Computed values

| formula | space group | system | method | fraction of the ballistic conductance carried by surface states (more than 75% of their weight within 5 Å of the surface) [%] |
|---|---|---|---|---|
| titanium disilicide | Cmcm | free-standing 4.96 nm thick (010) film, 36 atomic layers thick, Si surface and Ti subsurface layers 1.99 Å apart on each side before relaxation, [100] transport at 300 K, resolved by projection onto atom-centered spheres | r2SCAN meta-GGA | 24 |
| zirconium disilicide | Cmcm | free-standing 4.71 nm thick (010) film, 31 atomic layers thick, Si surface and Zr subsurface layers 2.14 Å apart on each side before relaxation, [001] transport at 300 K, resolved by projection onto atom-centered spheres | r2SCAN meta-GGA | 27 |